DFT results

Calculations on Ca3MgO in Pm-3m with r²SCAN+rVV10 yield a formation energy from the elements of -1.27 eV atom⁻¹.

Calculations on Au4In2Sn in R-3m, no. 166 with PBEsol yield a formation energy from the elements of -0.10 eV atom⁻¹.

With r²SCAN, we obtain for Ta6MoW4Fe in Imm2 a formation energy from the elements of -0.07 eV atom⁻¹.

With r²SCAN, we obtain for Sr2CaRuO6 in I4/m, no. 87 a formation energy from the elements of -2.40 eV atom⁻¹.

With r²SCAN+D4, we obtain for Au5Cu in P-62m (remark: doubtful: it includes the strain energy of another functional's geometry) a formation energy from the elements of 0.01 eV atom⁻¹.

Calculations on NpSbTe in P4/nmm, no. 129 with r²SCAN yield a formation energy from the elements of -1.11 eV atom⁻¹.

Calculations on PbZnSSe in P63mc with HSE06 yield a formation energy from the elements of -0.58 eV atom⁻¹.

With r²SCAN, we obtain for LuCdSn2 in P4/nmm a formation energy from the elements of -0.38 eV atom⁻¹.

With LDA, we obtain for Nb4Ru5Ag in C2/m, no. 12 (remark: doubtful: it includes the strain energy of another functional's geometry) a formation energy from the elements of -0.08 eV atom⁻¹.

Calculations on ordered Ba0.5Sr0.5F in R-3m, no. 166 with MS-B86bl yield a formation energy from the elements of -2.78 eV atom⁻¹.

Calculations on CaNiCoC2 in I-4m2, no. 119 with PBEsol yield a formation energy from the elements of 0.02 eV atom⁻¹.

With r²SCAN+SOC, we obtain for Sr2Cu2Al in R-3m, no. 166 a formation energy from the elements of -0.19 eV atom⁻¹.